First-principles data

crystal & symmetry & method & remark & result \\
\hline
platinum monosulfide (PtS) & P4_2/mmc & PET-OMAD-S (machine-learned potential) & - & elastic constant C44 26.38 GPa; Poisson's ratio (Hill average) 0.399; longitudinal speed of sound in a polycrystal 4.110 km/s; transverse speed of sound in a polycrystal 1.683 km/s; elastic Debye temperature 215.3 K \\
NaLiBe2P2 & P-3m1 & PET-OMat-S (machine-learned potential) & - & elastic constant C44 21.68 GPa; Poisson's ratio (Hill average) 0.201; longitudinal speed of sound in a polycrystal 7.481 km/s; transverse speed of sound in a polycrystal 4.575 km/s; elastic Debye temperature 602.7 K \\
Ca3Sn2Cu2As4 & P-3m1 & PET-OMAD-S (machine-learned potential) & - & elastic constant C44 25.64 GPa; Poisson's ratio (Hill average) 0.230; longitudinal speed of sound in a polycrystal 4.104 km/s; transverse speed of sound in a polycrystal 2.430 km/s; elastic Debye temperature 282.9 K \\
Y4RuNi3 & P4/mmm & PET-OMat-S (machine-learned potential) & - & elastic constant C44 29.87 GPa; Poisson's ratio (Hill average) 0.321; longitudinal speed of sound in a polycrystal 4.450 km/s; transverse speed of sound in a polycrystal 2.284 km/s; elastic Debye temperature 283.4 K \\
In3Ga2B2P7 & R3m & GGA-PBEsol & - & elastic constant C44 41.22 GPa; Poisson's ratio (Hill average) 0.290; Vickers hardness (empirical estimate) 6.087 GPa; longitudinal speed of sound in a polycrystal 5.605 km/s; transverse speed of sound in a polycrystal 3.049 km/s; elastic Debye temperature 374.6 K \\
ZrAuSn2 & P4/mmm & PET-MAD-S 1.6 (machine-learned potential) & - & elastic constant C44 46.49 GPa; Poisson's ratio (Hill average) 0.323 \\
RbCsO & F-43m & DFT-LDA & - & elastic constant C44 1.81 GPa; Poisson's ratio (Hill average) 0.381 \\
ZrGa2Ge & P4/mmm & PET-MAD-S 1.6 (machine-learned potential) & doubtful: it relaxed to a cell whose proportions differ from the given one's by over 8% & elastic constant C44 11.24 GPa; Poisson's ratio (Hill average) 0.378; longitudinal speed of sound in a polycrystal 4.112 km/s; transverse speed of sound in a polycrystal 1.822 km/s; elastic Debye temperature 235.7 K \\
TiTaAuC & R3m & PET-MAD-S 1.6 (machine-learned potential) & - & elastic constant C44 54.56 GPa; Poisson's ratio (Hill average) 0.324; longitudinal speed of sound in a polycrystal 4.483 km/s; transverse speed of sound in a polycrystal 2.286 km/s; elastic Debye temperature 314.4 K \\
LaRhP & P6_3/mmc & SevenNet-0 (machine-learned potential) & - & elastic constant C44 20.69 GPa; Poisson's ratio (Hill average) 0.418; longitudinal speed of sound in a polycrystal 4.502 km/s; transverse speed of sound in a polycrystal 1.692 km/s; elastic Debye temperature 208.6 K \\
Na2HfI6 & R-3 & PET-OMat-S+D3(BJ) (machine-learned potential) & - & elastic constant C44 6.78 GPa; Poisson's ratio (Hill average) 0.257 \\
MgTi4SnC2 & P-6m2 & PET-OMat-S (machine-learned potential) & - & elastic constant C44 40.41 GPa; Poisson's ratio (Hill average) 0.254; longitudinal speed of sound in a polycrystal 6.204 km/s; transverse speed of sound in a polycrystal 3.563 km/s; elastic Debye temperature 474.5 K \\
WNiCuAl & F-43m & GGA-PBEsol & - & elastic constant C44 93.38 GPa; Poisson's ratio (Hill average) 0.409 \\
Hf3NbAl2 & P-3m1 & MACE-MPA-0 (machine-learned potential) & - & elastic constant C44 63.50 GPa; Poisson's ratio (Hill average) 0.296; longitudinal speed of sound in a polycrystal 4.843 km/s; transverse speed of sound in a polycrystal 2.609 km/s; elastic Debye temperature 325.6 K \\
CdInAsTe & R3m & GGA-PBEsol & - & elastic constant C44 16.13 GPa; Poisson's ratio (Hill average) 0.324; longitudinal speed of sound in a polycrystal 3.551 km/s; transverse speed of sound in a polycrystal 1.813 km/s; elastic Debye temperature 192.3 K \\
Cd2SnS2Te & P3m1 & HSE & - & elastic constant C44 -84.94 GPa \\